Calculated properties

Ti5NbSn2 in I4/mmm was studied in r²SCAN, where its ratio of absorption cross-section to particle volume for a small sphere suspended in water at wavelengths of 400 to 700 nm equals 15 μm²/μm³ and its ratio of absorption cross-section to particle volume for a small sphere suspended in water at wavelengths of 700 to 1350 nm equals 4.7 μm²/μm³.
VNi2Ru in P4/mmm was studied in r²SCAN, where its mean atoms-in-molecules (AIM) basin volume for V equals 9.0 Å^3, its mean atoms-in-molecules (AIM) basin volume for Ni equals 11.4 Å^3 and its mean atoms-in-molecules (AIM) basin volume for Ru equals 15.3 Å^3.
PaCl4 (protactinium(IV) chloride) in I41/amd was studied in r2SCAN+rVV10, where its electron effective mass for density of states calculations equals 13 m_e, its N_c at 300 K equals 1.1e+21 cm⁻³, its gap to the next-higher conduction band in the same spin channel equals 0.11 eV, its m_dh* equals 23 m_e, its effective valence band density of states (300 K) equals 2.8e+21 cm⁻³ and its separation of the two highest valence bands in the VBM spin channel equals 2.19 eV.
Within r²SCAN, Hf2ZrNbN in P4/mmm is found to have an electric field gradient V_zz at Hf of -27.9 ×10²¹ V/m², a quadrupole asymmetry parameter for hafnium of 0.00, a magnitude of the Hf quadrupole coupling constant of 2274 MHz, a max. NQR freq. (Hf) of 487 MHz, an electric field gradient V_zz at Zr of -10.3 ×10²¹ V/m² and a quadrupole asymmetry parameter for zirconium of 0.00.